DFT results

r²SCAN predicts that an O atom (bonded to 3 In; 3.22 Å from the defect) at interstitial H (charge +1; as a hydroxyl; nearest metals In at 2.8 Å, In at 2.8 Å, Ga at 2.8 Å, In at 2.9 Å and Ga at 2.9 Å) in low-density a-InGaZnO$_{4}$ (ρ = 4.75 g/cm³) (remark: such values missed their lab check; a learned potential made the glass) has a nuclear quadrupole coupling constant C_Q of ¹⁷O of 5.86 MHz and a η (EFG) of 0.19.